{"formula": "BaGa2Ge2", "sg": "P-3m1", "case": "(10-11) surface, 10.0 Å film", "xc": "TM", "remark": "doubtful: it includes the strain energy of another functional's geometry", "surface energy [J/m²]": 0.4}
{"formula": "Ge1 In2 La3(10-10)", "sg": "P-3m1", "case": "thickness t = 9.3 Å", "xc": "PBEsol", "density of states within about 0.2 eV of the Fermi level [states/eV per atom]": 1.028}
{"formula": "Ca4 Ge1 N8 Sn3", "sg": "R-3m", "case": "neutral vacancy on the N sublattice (next to 3 Ca, 1 Ge and 2 Sn), supercell of 32 atoms", "xc": "HSE06", "theoretical widest gap near the Fermi level [eV]": 0.601, "theoretical gap between filled and empty levels [eV]": 0.000}
{"formula": "Al1 Nb1 O4", "sg": "P2", "case": "F on the O site (site 4 of 6), 1/24 substitution", "xc": "PBEsol", "net spin moment of the cell [μB]": 1}
{"formula": "NbSe2", "sg": "P63/mmc", "case": "P substituting for Se (site 2 of 2), 1 in 32", "xc": "r²SCAN+D3(BJ)-ATM+SOC", "remark": "doubtful: the cells may differ in a second way, such as a distortion that only some of them made, so their differences needn't come from the stated change", "density of states within about 0.4 eV of the Fermi level [states/eV per atom]": 0.580}
{"formula": "Mo1 S10 Ta2 W2", "sg": "Cm", "case": "atomically thin sheet, 1 layer thick", "xc": "HSE06+D3(BJ)", "ionization potential [eV]": 6.2}
{"formula": "Ag1 Ca2 Cu3 Sn4", "sg": "P-4m2", "case": "neutral vacancy on the Ca sublattice, 30-atom host supercell, chemical potentials taken from the elemental phases", "xc": "PET-OMAD-S (machine-learned potential)", "formation energy [eV]": 3.0}
{"formula": "Au2 Nb3", "sg": "I4/mmm", "case": "Ru on the Au site, 1/10 substitution", "xc": "PET-OMat-S (machine-learned potential)", "substitution energy [eV]": 0.4}
{"formula": "Bi1 Cu1 S3 Sr1(010)", "sg": "P21/m", "case": "thickness t = 3.9 Å", "xc": "HSE06", "electron affinity [eV]": 2.7}
{"formula": "O5 Ti2 V1", "sg": "C2/c", "case": "neutral native O interstitial, 32-atom host supercell, chemical potentials taken from the elemental phases", "xc": "r²SCAN+D3(BJ)", "remark": "doubtful: it includes the strain energy of another functional's geometry", "formation energy [eV]": -0.6}
{"formula": "Cu2 Ga1 Ni1 Sc4(11-20)", "sg": "R-3m", "case": "thickness t = 4.5 Å", "xc": "r2SCAN", "density of states within about 0.2 eV of the Fermi level [states/eV per atom]": 0.941}
{"formula": "Co2 Cu2 Mg1 Y1", "sg": "Imm2", "xc": "SevenNet-l3i5 (machine-learned potential)", "shear modulus (Hill average) [GPa]": 44.75, "Young's modulus (Hill average) [GPa]": 118.7, "highest zone-centre vibration of the computed cell [cm⁻¹]": 290.3, "Poisson's ratio (Hill average)": 0.326, "longitudinal speed of sound in a polycrystal [km/s]": 5.107, "transverse speed of sound in a polycrystal [km/s]": 2.594}